Simulation summary

At the r2SCAN meta-GGA level, TlCaP3O9 [P-6c2] shows a bulk modulus B_0 of 51 GPa.